First-principles data

Compound	Space group	System	Theory	Remark	Result	lab value
CuGa3Bi2Te2	P-4m2, no. 115	-	PET-MAD-S 1.6 (machine-learned potential)	-	lowest optical phonon at the zone centre (negative if imaginary) 42.95 cm⁻¹; mean lattice thermal conductivity at 300 K 10.90 W/(m K); lattice thermal conductivity across the c axis at 300 K 11.73 W/(m K); lattice thermal conductivity along the c axis at 300 K 9.242 W/(m K); mean lattice thermal conductivity at 300 K with a single isotope of each element 11.05 W/(m K)	-
Ga6AsP3Sb2	P1, no. 1	-	PET-MAD-S 1.6+D3(BJ) (machine-learned potential)	-	energy of formation -0.4 eV per atom	-
magnesium orthosilicate (Mg2SiO4)	Cmc21, no. 36	-	HSE06	-	calculated band gap 6.8 eV	Mg2SiO4 (forsterite, Pnma): band gap = 8.7 eV (300 K, normal-incidence specular reflectance)
SrLa2PbO6	R-3, no. 148	-	HSE06	-	calculated smallest direct gap 4.447 eV	-
TiNi2Si2	P4/mbm	-	PET-OMat-S (machine-learned potential)	-	bulk modulus 170 GPa	-
ordered AlP0.25As0.25Sb0.5	P-4m2, no. 115	-	r²SCAN	-	volume 25 Å³ per atom	-
Cd4SbAsI2	I-4	-	PBEsol	-	lowest optical phonon at the zone centre (negative if imaginary) 26.30 cm⁻¹	-
TiNbSi3C5	P3m1, no. 156	-	r²SCAN	-	lowest optical phonon at the zone centre (negative if imaginary) 53.79 cm⁻¹	-
TaSi2C3	I-4m2	-	optB88-vdW	-	volume 12 Å³ per atom	-
FrRb2TaO4	I-42m, no. 121	-2% biaxial strain in the (001) plane	r²SCAN	-	strain normal to the (001) plane 3.651 %	-
InGa2PBi2	I-4m2, no. 119	-	PET-OMat-S (machine-learned potential)	-	shear modulus (Hill average) 16.48 GPa; Young's modulus (Hill average) 43.36 GPa; elastic constant C11 60.18 GPa; elastic constant C12 24.54 GPa; elastic constant C13 32.74 GPa; elastic constant C33 52.11 GPa	-
B4NP2Sb	P3m1	-	HSE06	-	lowest optical phonon at the zone centre (negative if imaginary) 85.91 cm⁻¹	-
ordered HfTe2.5Se0.5	Pm, no. 6	-	rVV10	-	calculated band gap 0.0 eV	-
Cd2GeO4	C2/m	on the lattice of Cd2HfO4	HISS+SOC	-	calculated smallest direct gap 2.311 eV	-
MoNb	Fd-3m, no. 227	on the lattice of TaNb	HSE06	doubtful	mean Fermi velocity 7.525 10⁵ m/s	-
HfMnCu3Zn	R3m	-	PBEsol	not the ground state	bulk modulus 145 GPa	-